When tetragonal PdRu in P4/mmm (in the NiRu lattice) is calculated with DFT (PBEsol), the density of states within about 0.2 eV of the Fermi level is 1.173 states/eV per atom, the mean Fermi velocity is 5.170 10⁵ m/s, the shear modulus (Hill average) is 223.5 GPa, the Young's modulus (Hill average) is 591.0 GPa, the elastic constant C11 is 825.6 GPa and the elastic constant C12 is 369.5 GPa.
We ran DFT (PBE) on TiTaO4 in Cmmm and found that its density of states within about 0.2 eV of the Fermi level is 0.520 states/eV per atom, its spin polarisation near the Fermi level is 58.93 % and its largest spin moment on one atom is 0.509 μB.
We ran rev-vdW-DF2 on trigonal VPtS4 in P-3m1 and found that its density of states within about 0.2 eV of the Fermi level is 0.355 states/eV per atom, its spin polarisation near the Fermi level is 68.42 % and its largest spin moment on one atom is 1.116 μB.
When Ni3Ru4 in C2/m is calculated with DFT (PBE), the density of states within about 0.2 eV of the Fermi level is 1.133 states/eV per atom.
As measured, unstrained Fe (bcc, Im-3m) has an ordered moment of 2.2 μB (for Fe, 0 K, neutron diffraction). When Fe in Im-3m (+1.6% biaxial strain in the (001) plane) is calculated with DFT (PBE), the density of states within about 0.2 eV of the Fermi level is 0.885 states/eV per atom, the mean Fermi velocity is 4.352 10⁵ m/s, the spin polarisation near the Fermi level is 46.13 % and the largest spin moment on one atom is 2.108 μB.
We ran DFT (PBE) on FeCrGe in P63/mmc and found that its density of states within about 0.2 eV of the Fermi level is 0.809 states/eV per atom, its spin polarisation near the Fermi level is 22.93 % and its largest spin moment on one atom is 1.946 μB.
We ran DFT (PBEsol) on Na4CdTl3 in P-4m2 (-3% biaxial strain in the (100) plane) and found that its density of states within about 0.2 eV of the Fermi level is 0.268 states/eV per atom.
We ran DFT (PBEsol) on monoclinic PdNiGeSi in Pm and found that its density of states within about 0.2 eV of the Fermi level is 0.258 states/eV per atom.
When Pt6GeSi2 in P-62m is calculated with DFT (PBEsol), the density of states within about 0.2 eV of the Fermi level is 0.205 states/eV per atom.
We ran AM05 on hexagonal ThRu3Si2 in P6/mmm (+1% (11-20) biaxial strain) and found that its density of states within about 0.2 eV of the Fermi level is 0.660 states/eV per atom.
We ran DFT (r2SCAN) on cubic Mn3RhN in Pm-3m and found that its density of states within about 0.2 eV of the Fermi level is 1.283 states/eV per atom.
When AuAg3 in Cmmm (+3.6% shear strain between [010] and [100]) is calculated with DFT (LDA), the density of states within about 0.2 eV of the Fermi level is 0.276 states/eV per atom, the energy relative to the unstrained cell is 3.077 meV/atom and the shear stress is 1.724 GPa.
When trigonal ordered SnSe1.5Te0.5 in P3m1 is calculated with optB88-vdW, the density of states within about 0.2 eV of the Fermi level is 0.512 states/eV per atom.
When Heusler LuAu2In is calculated with DFT (r2SCAN), the density of states within about 0.2 eV of the Fermi level is 0.383 states/eV per atom and the mean Fermi velocity is 9.428 10⁵ m/s.
We ran DFT (PBEsol) on CuTlF4 in Cmmm (at 1 GPa) and found that its density of states within about 0.2 eV of the Fermi level is 0.477 states/eV per atom, its spin polarisation near the Fermi level is -72.61 % and its largest spin moment on one atom is 0.368 μB.
When IrAl2 in I4/mmm is calculated with r²SCAN+rVV10, the density of states within about 0.2 eV of the Fermi level is 0.312 states/eV per atom and the mean Fermi velocity is 5.683 10⁵ m/s.